With PET-OMAD-S (machine-learned potential), we obtain for InGaN2 (Pmc2_1) a formation energy per atom of -0.29 eV atom⁻¹. Calculations on Rh2CoBi (I4/mmm) (spins 120° spiral) with HSE12s yield a computed VBM–CBM gap of 0.00 eV. Calculations on TlCrF6 (R-3) with PBEsol yield a largest on-site spin moment of 2.707 Bohr magnetons, a MCA energy (positive for easy-axis anisotropy) of -0.004 meV atom⁻¹, a magnetocrystalline anisotropy energy density (positive for an easy axis) of -0.053 MJ/m³ and a m_L (most magnetic element) of -0.044 Bohr magnetons. With SCAN, we obtain for NbWPd8 (P4/m) a formation energy per atom of -0.23 eV atom⁻¹. With EV93, we obtain for Ir2Co5 (R-3m) (+2.25% biaxial strain in the (0001) plane) a magnetic moment of 1.41 Bohr magnetons per atom. With TASK, we obtain for Cs2PbHgCl6 (Fm-3m) an electron band mass of 0.31 mₑ. Calculations on Sr2CdPBi (Cmc2_1) (on the lattice of Ca2CdPBi) with PBEsol yield an average nearest-neighbor distance ⟨d_NN⟩ of 2.836 angstrom and an average distance from the Sr site to the atoms in its nearest-neighbour shell of 3.256 angstrom. With PBEsol, we obtain for CaPdGe (P2_1/c) a volume of 20.0 Å³ per atom.